DFT results

Within RPBE//rev-vdW-DF2, the H-transfer step from adsorbed CH3CHCHC to the Ir(100) surface, CH3CHCHC* → CH2CHCHC* + H* (remark: not checked against measurements) is found to have a ΔE_rxn (species adsorbed separately) of -0.03 eV.
the elementary step ZrHI3* → ZrI3* + H* on D0₂₃-type ZrAl3(110) with Al termination was studied in rev-vdW-DF2 (remark: this method puts whole depositions too far uphill), where its ΔE_rxn (species adsorbed separately) equals 0.46 eV.
the reaction Ni(dmap)2* + H* → Ni(dmap)* + Hdmap* on Al-terminated NiAl(100) (Hdmap: 1-dimethylamino-2-propanol, dmap: 1-dimethylamino-2-propoxide) was studied in rev-vdW-DF2 (remark: this method puts whole depositions too far uphill; a bond is so stretched that an adsorbate may be little more than its pieces), where its ΔE_rxn (species adsorbed separately) equals 0.80 eV.
CH3N(C)CH2CN(CH)CH3* dissociation into CH3N(C)CH2CNCH3* and CH* on Co(0001) was studied in RPBE//rev-vdW-DF2 (remark: not checked against measurements), where its ΔE_rxn (species adsorbed separately) equals -0.94 eV.
Within r2SCAN+rVV10, the reaction La-O + H2 → La-H + H-O of one molecule with one La-O bond in La2O3 glass (mean from a sample of 3 typical bonds) (remark: this method missed its lab check on reaction energies; a learned potential made the glass; the search is unsure in glasses with a metal; many such bonds gave no path; at some sites the attacked bond doesn't fully break; the product is barely a minimum; at some sites it includes a lasting rearrangement of the glass) is found to have an E(product) − E(empty glass) − E(free molecule) of 0.60 eV.
the reaction Al(CH3)* → Al* + CH3* on Al-terminated γ-TiAl(110) precovered with 15.3 Al per nm² (1.37 nm² cell) was studied in RPBE//rev-vdW-DF2 (remark: this method puts whole depositions too far uphill), where its ΔE_rxn (species adsorbed separately) equals -0.05 eV.
the reaction HCOOH* → CHOH* + O* on Rh(111) precovered with 3.0 PF3 per nm² (1.01 nm² cell) was studied in optB88-vdW//rev-vdW-DF2 (remark: not checked against measurements; an adsorbed state may be short-lived), where its ΔE_rxn (species adsorbed separately) equals 0.31 eV.
Within HSE06-D3(BJ)//r2SCAN+rVV10, the reaction ZnEt2 → ZnEt* + Et* (dissociative adsorption) on bare GaN(10-10) (0.99 nm² surface cell) (remark: not checked against measurements) is found to have an energy of reaction from isolated reactants to product of -2.88 eV and a ΔE from the isolated reactants to the product at the lowest-energy site found of -2.96 eV.
The etch step (*Si)(*SiH)2SiF + H2O2(g) → (*SiH)2SiF(OH) + *Si(OH) (H2O2 breaking the Si-Si back bond) on Si(110) with a monolayer of H (one on each outermost Si atom) (1.25 nm² supercell) was studied in rev-vdW-DF2//r2SCAN+rVV10 (remark: not checked against measurements), where its E(product) − E(separated reactants) equals -4.53 eV.
SiICH3* dissociation into SiCH3* and I* on the Si-terminated C49-TiSi2(021) surface (a < c < b) was studied in rev-vdW-DF2 (remark: not checked against measurements), where its ΔE_rxn (species adsorbed separately) equals -0.79 eV.
The reaction OH* + H2S → SH* + H2O (surface group's replacement) on a-InGaZnO4 at a surface coverage of 6.9 OH/nm² (1.16 nm² surface cell) was studied in r2SCAN+rVV10 (remark: not checked against measurements; one patch of a glass that a learned potential made; other bonds change too), where its energy of reaction ΔE_r (reactants and products both separated) equals -0.07 eV, its energy of the adsorbed products relative to the separated reactants, prior to desorption equals -1.16 eV and its energy cost of releasing the product molecule from the surface into the gas phase equals 1.09 eV.
Within optB88-vdW//rev-vdW-DF2, the reaction HCOOH* → COOH* + H* on Mo(110) precovered with 4.5 N(CH3)2 per nm² (1.12 nm² cell) (remark: not checked against measurements; the layer rearranges into a higher form than its reference, and a lower one may exist) is found to have a ΔE_rxn (species adsorbed separately) of -0.61 eV.
Within r2SCAN+rVV10, the etch step (*Ge)(*GeF)(*Si)SiF + F(g) → (*Ge)(*GeF)SiF2 + *Si• (F• breaking the Si-Si back bond) on Si0.5Ge0.5(100)-(2×1) with one F per dimer atom (initial bond lengths at one Si site: Si–F 1.59 Å, Si–Si 2.36 Å, Si–Ge 2.39 and 2.47 Å, cell area 1.22 nm²) (remark: not checked against measurements; its electronic state is in doubt; one random arrangement of the alloy) is found to have a reaction energy relative to the separated reactants, at the most favorable site found of -3.79 eV.
Within ωB97M-V//r2SCAN+rVV10, the ligand transfer F* + Zn(CH3)2 → CH3* + ZnF(CH3), which hands CH3 to a top La atom (originally bonded to 9 F) on LaF3 surface with (0001) orientation (surface unit cell of 1.33 nm²) (remark: not checked against measurements; the ligand ends on another atom) is found to have a reaction energy at infinite separation of both reactants and products of 1.87 eV and a reaction energy of the product desorption step of 0.89 eV.
Within rev-vdW-DF2, SiClI3(ads) → SiClI2(ads) + I(ads) on Si-terminated Mo5Si3(110) (remark: not checked against measurements) is found to have a ΔE_rxn (species adsorbed separately) of -0.54 eV.
Within RPBE//rev-vdW-DF2, the reaction Al(N(CH3)3)* → Al* + N(CH3)3* on Al/Cu-terminated θ-CuAl2(101) (remark: this method puts whole depositions too far uphill) is found to have a ΔE_rxn (species adsorbed separately) of 0.30 eV.
The etch step CCl4(g) → C (on 5 W) + 4 Cl (each on 2 W) (CCl4 breaking its C-Cl bond) on bare tetragonal W2N(001), of the β-Mo2N type (surface unit cell of 1.46 nm²) was studied in RPBE//r2SCAN+rVV10 (remark: not checked against measurements; its electronic state is in doubt; the surface is metastable, as it has a lower form), where its E(product) − E(separated reactants) equals -8.52 eV.
The reaction H(g) + CH3* → CH2* + H2(g) (abstraction by a radical) at a surface Si atom on 3C-SiC(001)-2×1 with H on all other surface sites (H on an adjacent Si, 1.52 nm² surface cell) was studied in RPBE//r2SCAN+rVV10 (remark: not checked against measurements), where its E_rxn (separated products vs. separated reactants) equals -0.40 eV, its ΔE_rxn from the separated reactants to the adsorbed products, prior to desorption equals -0.37 eV and its E_des (product) equals -0.03 eV.
Within rev-vdW-DF2, the reaction Hf(NH2)Cp2Cl2* → HfCp2(NH)Cl2* + H* on Hf/N-terminated HfN(100) (remark: this method puts whole depositions too far uphill; an adsorbate's ring lies on the surface, and has nearly left its metal) is found to have a ΔE_rxn (species adsorbed separately) of 0.06 eV.
Within rev-vdW-DF2, the reaction AlH(Me-amd)* → AlH* + Me-amd* on Al-terminated Ni2Al3(10-11) (Me-amd: N,N'-dimethylacetamidinate) (remark: this method puts whole depositions too far uphill) is found to have a ΔE_rxn (species adsorbed separately) of -0.06 eV.
Within rev-vdW-DF2//r2SCAN+rVV10, the etch step (*Ge)(*GeH)2Ge• + SF4(g) → (*Ge)(*GeH)2GeF + SF3(g) (the dangling bond taking F from SF4) on Ge(110) with a monolayer of H (one on each outermost Ge atom) (1.36 nm² supercell) (remark: not checked against measurements; a structure isn't fully relaxed) is found to have an energy of reaction for infinitely separated reactants and products of -0.79 eV and an energy required to desorb the volatile reaction product of 0.23 eV.
The reaction S-S + CH3OH → S-OCH3 + H-S of one molecule with one S-S bond in GeS2 glass (scissile homonuclear S–S bond of 2.06 Å, picked for low TS energy, attacked S bound to 1 S and 1 Ge, leaving S bound to 1 S and 1 Ge at an angle of 100° to the bond) was studied in rev-vdW-DF2 on r2SCAN+rVV10 geometries (remark: the same calculation in r2SCAN+rVV10 missed its lab check on reaction energies; a learned potential made the glass; other bonds change too), where its E(product) − E(empty glass) − E(free molecule) equals 1.08 eV.
CH3N(CH3)CH2C(CH3)O* dissociation to CH3N(CH3)CH2C(CH2)O* and H* on NiSi(010) with mixed Ni/Si termination (indexed with b < a < c) was studied in RPBE//rev-vdW-DF2 (remark: not checked against measurements), where its ΔE_rxn (species adsorbed separately) equals 0.65 eV.
The reaction O-H* + Zr(NMe2)4 → O-Zr(NMe2)3* + HNMe2 (first ligand exchange) on hydroxylated (010) surface of β-Ga2O3 with terminal and bridging OH densities of 5.8 and 5.8 nm⁻², respectively (surface cell area 1.37 nm²) was studied in HSE06-D3(BJ)//r2SCAN+rVV10 (remark: not checked against measurements; a surface atom is also pulled from its site; other bonds change too), where its E_rxn (separated products vs. separated reactants) equals -1.71 eV and its E_des (product) equals 0.86 eV.
Within PBE0-D3(BJ) on r2SCAN+rVV10 geometries, the reaction Si-O + H2 → Si-H + H-O of one molecule with one Si-O bond in Si30B8O72 glass (a borosilicate with cation ratio B:Si = 4:15) (at a typical Si–O–Si linkage of 126°, breaking bond 1.63 Å, target Si bonded to 4 O, leaving O to 2 Si) (remark: the same calculation in r2SCAN+rVV10 missed its lab check on reaction energies; the glass is a bond-switching model) is found to have an E(product) − E(empty glass) − E(free molecule) of 1.42 eV.
Within HSE06-D3(BJ)//r2SCAN+rVV10, the reaction O-H* + O-Ni(iPr-amd)* → (O)2Ni* + HiPr-amd (later ligand exchange; following O-H* + Ni(iPr-amd)2 → O-Ni(iPr-amd)* + HiPr-amd; the grafted Ni is bonded to one O of the surface; iPr-amd = N,N'-diisopropylacetamidinato) on OH-terminated amorphous SiO2 (4.1 OH/nm²) (surface cell area 1.45 nm²) (remark: not checked against measurements; may be largely strain; one patch of a glass that a learned potential made) is found to have a ΔE to the non-interacting products (reaction energy) of 2.26 eV, a reaction energy with products still adsorbed of -0.47 eV and an E_des (product) of 2.72 eV.
Within r2SCAN+rVV10, the ligand transfer F* + TiCl4 → Cl* + TiFCl3, which hands Cl to a top Al atom (originally bonded to 3 O and 3 F; already with 1 Cl in place of as many F) on fluorinated (0001)-oriented alpha-phase Al2O3, fluorine areal density 15.3×10¹⁴ cm⁻² (surface unit cell of 1.37 nm²) (remark: not checked against measurements; a surface atom is also pulled from its site; the product has a lower form) is found to have a reaction energy at infinite separation of both reactants and products of 2.33 eV and a reaction energy of the product desorption step of 0.71 eV.
the reaction Ti(CH3)Cl3* + H* → TiCl3* + CH4* on Al-terminated Al3Ti(110) was studied in rev-vdW-DF2 (remark: this method puts whole depositions too far uphill), where its ΔE_rxn (species adsorbed separately) equals -0.11 eV.
the reaction Pt(CO)* → Pt* + CO* on Si-terminated PtSi(011) (axes b < a < c) precovered with 15.8 Si per nm² (1.58 nm² cell) was studied in RPBE//rev-vdW-DF2 (remark: this method puts whole depositions too far uphill; the surface itself rearranges; the search may have missed a lower arrangement of the layer), where its ΔE_rxn (species adsorbed separately) equals 0.98 eV.
Within r2SCAN+rVV10//rev-vdW-DF2, the reaction Ru(Me-amd)* + H* → Ru* + HMe-amd* on Al/Ru-terminated RuAl(110) (HMe-amd: N,N'-dimethylacetamidine, Me-amd: N,N'-dimethylacetamidinate) (remark: this method puts whole depositions too far uphill; the slab's lower magnetic state isn't used) is found to have a ΔE_rxn (species adsorbed separately) of 0.59 eV.
Within optB88-vdW//rev-vdW-DF2, the H-transfer step from adsorbed PH2 to the Pt(111) surface, PH2* → PH* + H* (remark: not checked against measurements) is found to have a ΔE_rxn (species adsorbed separately) of -0.59 eV.
The reaction Ti-O + HBr → Ti-Br + H-O of one molecule with one Ti-O bond in TiO2 glass (at a typical Ti–O–Ti linkage of 155°, breaking bond 1.77 Å, target Ti bonded to 6 O, leaving O to 2 Ti) was studied in rev-vdW-DF2 on r2SCAN+rVV10 geometries (remark: the same calculation in r2SCAN+rVV10 missed its lab check on reaction energies; a learned potential made the glass; other bonds change too; the search is unsure in glasses with a metal; the molecule splits at another bond first; the attacked bond doesn't fully break), where its E(product) − E(empty glass) − E(free molecule) equals 1.86 eV.